Calculated properties

Crystal, Symmetry, Case, Functional, Remark, Result
Ta4TiW5, P4/mmm, -, DFT-PBEsol, -, mean density of states in a window of roughly ±0.2 eV centred on EF 0.885 states/eV per atom; GH 73.73 GPa; Hill-averaged Young's modulus 201.5 GPa; c11 365.8 GPa; c12 184.1 GPa; c13 201.9 GPa
CHf2N(110) slab, P4/nmm, film thickness 4.6 Å, mBEEF, doubtful, mean density of states in a window of roughly ±0.2 eV centred on EF 0.336 states/eV per atom